Simulation summary

With AMSET without the carriers' screening of phonons (r2SCAN's bands fitted to HSE06's, with spin-orbit coupling), we obtain for Be2C (Fm-3m) a share of polar phonons in the pure crystal's scattering of electrons at 300 K of 70 %, a ratio of the best axis's peak power factor with electrons at 300 K by AMSET to the worst axis's at that doping of 1.0, a peak power factor with electrons at 300 K by AMSET along the best axis of 34.9 μW/(cm K²), a conductivity with 10¹⁹ electrons per cm³ at 300 K by AMSET of 627 S/cm and a mobility with 10¹⁹ electrons per cm³ at 300 K by AMSET of 391 cm²/(V s).

Calculations on rhombohedral Al₄C₃ with AMSET without the carriers' screening of phonons (r2SCAN's bands fitted to HSE06's, with spin-orbit coupling) yield a share of polar phonons in the pure crystal's scattering of electrons at 300 K of 88 %, a ratio of the best axis's peak power factor with electrons at 300 K by AMSET to the worst axis's at that doping of 4.3, a peak power factor with electrons at 300 K by AMSET along the best axis of 21.5 μW/(cm K²), a conductivity with 10¹⁹ electrons per cm³ at 300 K by AMSET of 248 S/cm and a mobility with 10¹⁹ electrons per cm³ at 300 K by AMSET of 155 cm²/(V s).

Calculations on tetragonal CuGa₂AsTe₂ (I4̄m2, No. 119) with AMSET without the carriers' screening of phonons (r2SCAN's bands fitted to HSE06's, with spin-orbit coupling) yield a share of polar phonons in the pure crystal's scattering of electrons at 300 K of 91 %, a ratio of the best axis's peak power factor with electrons at 300 K by AMSET to the worst axis's at that doping of 1.3, a peak power factor with electrons at 300 K by AMSET along the best axis of 21.6 μW/(cm K²), a conductivity with 10¹⁹ electrons per cm³ at 300 K by AMSET of 1245 S/cm and a mobility with 10¹⁹ electrons per cm³ at 300 K by AMSET of 777 cm²/(V s).

Calculations on defect chalcopyrite HgGa2Te4 (I-4) with AMSET without the carriers' screening of phonons (r2SCAN's bands fitted to HSE06's, with spin-orbit coupling) yield a share of polar phonons in the pure crystal's scattering of electrons at 300 K of 93 %, a ratio of the best axis's peak power factor with electrons at 300 K by AMSET to the worst axis's at that doping of 1.3, a peak power factor with electrons at 300 K by AMSET along the best axis of 14.4 μW/(cm K²), a conductivity with 10¹⁹ electrons per cm³ at 300 K by AMSET of 325 S/cm and a mobility with 10¹⁹ electrons per cm³ at 300 K by AMSET of 203 cm²/(V s).

With AMSET without the carriers' screening of phonons (r2SCAN's bands fitted to HSE06's, with spin-orbit coupling), we obtain for orthorhombic ZnGeN₂ (Pna2₁, No. 33) a share of polar phonons in the pure crystal's scattering of electrons at 300 K of 84 %, a ratio of the best axis's peak power factor with electrons at 300 K by AMSET to the worst axis's at that doping of 1.0, a peak power factor with electrons at 300 K by AMSET along the best axis of 4.3 μW/(cm K²), a conductivity with 10¹⁹ electrons per cm³ at 300 K by AMSET of 297 S/cm and a mobility with 10¹⁹ electrons per cm³ at 300 K by AMSET of 185 cm²/(V s).